r²SCAN run on BiRbO3 [R-3] finished: net magnetization = 0.0 Bohr magnetons per atom
r²SCAN run on Hg2Ge2As3P [C2] finished: net magnetization = 0.0 Bohr magnetons per atom